Simulation summary

1. cubic Au in Fm-3m, unsupported (110) film with a thickness of 0.73 nm, made, 5 atomic layers, 300 K, current along [001]: PBEsol on rescaled r2SCAN geometries (remark: not checked against measurements) ballistic conductance per width 7.18 G₀/nm, ballistic conductance per cross-sectional area 0.771 ×10¹⁵ S/m², ratio to the bulk's ballistic conductance per area 0.873, ratio to the bulk's conductivity (at the same constant relaxation time) 0.735
2. tetragonal SrTiO₃, copper replacing titanium, charge -2, spin 1/2, about C1 symmetry, nucleus: Ti with 6 O at 1.80 to 2.06 Å, 3.86 Å from the atom with the most spin: HSE (remark: not checked against measurements; some of the distortion may be the host's own) quadrupole coupling eQVzz/h of ⁴⁷Ti -17.9 MHz, field-gradient asymmetry η 0.15